DFT results

Within HSE06 at r²SCAN's lattice, C on O's site next to Zr on Hf's site in HfO2 (Pca21) (charge -2, at a 4-fold site of O, C1 symmetry, local vibrational mode: the only one) (remark: its lab check passed, but had no case like this) is found to have a harmonic frequency of 861 cm⁻¹. Within GGA-PBEsol, the band of the Mo-O stretch of O bonded to Mo and Si (mixed with the Si-O stretch of O bonded to Mo and Si; one mode per cell) at the reacting site before the step O-MoCl4* + AlEt3 → O-MoEtCl3* + AlEt2Cl (earlier: MoCl5 binds at O-H and loses Cl as HCl) on α-cristobalite SiO2(101) surface with 4.9 single silanol groups per nm² (supercell cross-section 1.6 nm²) (remark: such values missed their lab check in r2SCAN+rVV10) is found to have a harmonic vibrational frequency of 949 cm⁻¹. The band of the rock of NH2 bonded to Al (the lower in wavenumber of 2 such; 2 modes per cell) at the reacting site after the step N-H* + HfCl4 → N-HfCl3* + HCl on AlN(10-10) passivated with one NH2 group on every outermost Al and one H atom on every outermost N (supercell cross-section 0.9 nm²) was studied in HSE06-D3(BJ) (remark: the product may have lower forms; less sure, as it couples to atoms that were held), where its harmonic vibrational frequency (intensity-weighted average) equals 697 cm⁻¹. A N atom occupying a P lattice site complexed with interstitial H in 3C-gallium phosphide (charge -1, C2v symmetry, local vibrational mode: the 2nd highest of 6) was studied in HSE06 at r²SCAN's lattice (remark: the cell may be too small), where its harmonic vibrational frequency (64-site supercell, single k-point) equals 1152 cm⁻¹. A Ga atom occupying a Zr lattice site complexed with a N atom occupying an O lattice site in monoclinic zirconia (charge +4, at a 3-fold site of O, C1 symmetry, local vibrational mode: the 2nd highest of 3, mainly a stretch of O-N) was studied in r2SCAN meta-GGA (remark: its lab check passed, but had no case like this; the structure may be metastable in r2SCAN), where its harmonic frequency equals 1319 cm⁻¹, its harmonic vibrational frequency with the defect's ¹⁴N replaced by ¹⁵N equals 1292 cm⁻¹ and its harmonic wavenumber after ¹⁶O → ¹⁸O isotopic substitution of one oxygen atom 1.26 Å from the defect's nitrogen equals 1292 cm⁻¹. A substitutional As dopant complexed with a substitutional P dopant in diamond-cubic germanium (at the measured lattice, charge 0, C3v symmetry, local vibrational mode: the only one, 2-fold degenerate) was studied in r2SCAN meta-GGA, where its harmonic frequency equals 387 cm⁻¹ and its harmonic vibrational frequency (64-site supercell, single k-point) equals 396 cm⁻¹. A P atom occupying a Si lattice site complexed with interstitial N in 4H-silicon carbide (4H polytype, charge +1, C1 symmetry, local vibrational mode: the highest of 4, mainly a stretch of C-N) was studied in PBEsol at r²SCAN's lattice, where its harmonic frequency equals 1359 cm⁻¹. A gain peak (mostly the Mo-O stretch of O bonded to Mo) in the infrared difference spectrum (after less before, reacting groups only, field normal to the surface, 20 cm-1 line width) of the step MoO2Cl2 → MoO2Cl* + Cl* on bare wurtzite ZnO(10-10) (1.3 nm² cell) was studied in r²SCAN+rVV10 (remark: such values missed their lab check in r2SCAN+rVV10; the product may have lower forms), where its harmonic vibrational frequency equals 1039 cm⁻¹. The band of the Si-O stretch of OH bonded to Si (3 modes per cell) at the reacting site before the step O-H* + HfCl4 → O-HfCl3* + HCl on β-Si3N4(0001) with 6.0 OH and 6.0 NH per nm² (1.5 nm² cell) was studied in GGA-PBEsol (remark: such values missed their lab check in r2SCAN+rVV10), where its harmonic vibrational frequency (intensity-weighted average) equals 898 cm⁻¹. Within rev-vdW-DF2, the band of the antisymmetric W-F stretch of F bonded to W (the higher in wavenumber of 2 such; one mode per cell) at the reacting site before the step O-WF5* + H2O → O-WF4(OH)* + HF (earlier: WF6 binds at O-H and loses F as HF) on a-InGaZnO4 terminated by OH at an areal density of 6.9 nm⁻² (supercell cross-section 1.2 nm²) (remark: such values missed their lab check in r2SCAN+rVV10; one small patch, and a learned potential made the glass; less sure, as it couples to atoms that were held) is found to have a harmonic vibrational frequency of 571 cm⁻¹. Within r2SCAN meta-GGA, Na on Ga's site in wurtzite GaN (P63mc) (charge -1, Cs but nearly C3v symmetry, local vibrational mode: the 8th highest of 8, mostly of atoms other than the defect's Na, in a phonon gap) (remark: its lab check passed, but had no case like this; a nearby empty level may soften the modes too much) is found to have a harmonic frequency of 470 cm⁻¹ and a harmonic LVM frequency for ¹⁵N instead of ¹⁴N at one nitrogen located 2.22 Å from the defect sodium of 458 cm⁻¹. The band of the O-H stretch of weakly hydrogen-bonded OH bonded to Hf and two La (one mode per cell) at the reacting site before the step O-HfCl3* + H2O → O-HfCl2(OH)* + HCl (earlier: HfCl4 binds at O-H and loses Cl as HCl) on hydroxyl-covered (0001) facet of hexagonal-phase La2O3 (10.0 OH/nm²) (supercell cross-section 1.2 nm²) was studied in r²SCAN+rVV10 (remark: such values missed their lab check in r2SCAN+rVV10; one of several forms of this termination), where its harmonic vibrational frequency equals 3696 cm⁻¹ and its harmonic band position after H → D exchange equals 2688 cm⁻¹.